DFT results

CH3CHCH3 adsorbed on W(110) by rev-vdW-DF2 → shortest bond from adsorbate C to surface W 2.30 Å, shortest bond from adsorbate H to surface W 2.02 Å, longest C-C bond length within the adsorbate 1.54 Å, C-H bond length within the adsorbate 1.16 Å